1. Nb4Fe4Sb3As (space group P-43m): PBEsol ΔH_f -0.44 eV atom⁻¹
2. trigonal MoNTi (space group P3m1, no. 156): PBEsol bulk elastic modulus 247 GPa